We ran PET-OMat-S (machine-learned potential) on a neutral antimony monovacancy (4-fold site) in LaIrRhSb2 (P4/nmm) (30-atom cell, from the pure elements) and found that its formation energy E_f is 2.0 eV.
We ran PET-OMat-S (machine-learned potential) on neutral vanadium on the manganese site in V2MoMn (P4/mmm) (32-atom cell, from the pure elements) and found that its formation energy E_f is 0.3 eV.
When neutral gallium on the zinc site (site 3 of 3) in ScZn3GaO6 (R3m) (33-atom cell, from the pure elements) is calculated with LDA (remark: doubtful: it includes the strain energy of another functional's geometry), the formation energy E_f is 0.2 eV.
We ran PBEsol on a neutral phosphorus monovacancy in InGaAl2P4 (I-42m) (40-atom cell, from the pure elements) and found that its formation energy E_f is 3.5 eV.
When a neutral carbon monovacancy (next to 5 Nb and 1 Ta) in TiNb4TaC6 (P1) (36-atom cell, from the pure elements) is calculated with r2SCAN+SOC (remark: doubtful: it includes the strain energy of another functional's geometry), the formation energy E_f is 0.3 eV.
We ran PBEsol on neutral palladium on the cadmium site in Pd5CdP (P4/mmm) (28-atom cell, from the pure elements) and found that its formation energy E_f is 1.3 eV.
We ran LDA on neutral indium on the gallium site in In2Ga2S3Se3 (C2) (30-atom cell, from the pure elements) (remark: doubtful: it includes the strain energy of another functional's geometry) and found that its formation energy E_f is -0.2 eV.
When a neutral interstitial carbon atom in HfFeB4 (Cmmm) (24-atom cell, from the pure elements) is calculated with PBEsol, the formation energy E_f is 4.8 eV.
When a neutral Rb vacancy in Rb2ThCl2I4 (C2/m) (36-atom cell, from the pure elements) is calculated with PET-OMat-S (machine-learned potential), the formation energy E_f is 3.0 eV.
When a neutral Ti vacancy (8-fold site) in Ti3Mo2Ni (P4/mmm) (24-atom cell, from the pure elements) is calculated with r²SCAN, the formation energy E_f is 3.9 eV.
We ran LDA on a neutral barium monovacancy in BaMg4GeSi2 (P4/mmm) (32-atom cell, from the pure elements) and found that its formation energy E_f is 3.2 eV.
When neutral gallium on the antimony site in Ba6GaSb2 (P31m) (27-atom cell, from the pure elements) is calculated with PBEsol, the formation energy E_f is 1.8 eV.
When neutral tellurium on the zirconium site in ZrPt2S2Te4 (P3m1) (36-atom cell, from the pure elements) is calculated with PET-OMat-S (machine-learned potential) (remark: doubtful: it includes the strain energy of another functional's geometry), the formation energy E_f is 4.2 eV.
We ran r²SCAN on a neutral zirconium monovacancy in ZrVRh6 (P4/mmm) (32-atom cell, from the pure elements) and found that its formation energy E_f is 5.4 eV.
When a neutral oxygen monovacancy (site 4 of 8) in Mg3Sn5O8 (Pm) (32-atom cell, from the pure elements) is calculated with r2SCAN+rVV10, the formation energy E_f is 4.6 eV.
When a neutral arsenic monovacancy (site 5 of 5) in Ga7P2As5 (Cm) (28-atom cell, from the pure elements) is calculated with r²SCAN, the formation energy E_f is 3.8 eV.